Calculated properties

| Compound | System | Method | Remark | Reaction energy at infinite separation of the adsorbed species [eV] |
|---|---|---|---|---|
| reaction Ru(hfac)2* → Ru(CF3C(O)CC(CF3)O)(hfac)* + H* on Ru(0001) | hfac: hexafluoroacetylacetonate | rev-vdW-DF2 | this method puts whole depositions too far uphill | 0.15 |
| the reaction N2H4* → NH2NH* + H* on Mo(110) precovered with 10.7 O per nm² | 1.12 nm² cell | optB88-vdW//rev-vdW-DF2 | not checked against measurements; the layer rearranges into a lower form than its reference; the layer has a lower arrangement that the search missed | -0.72 |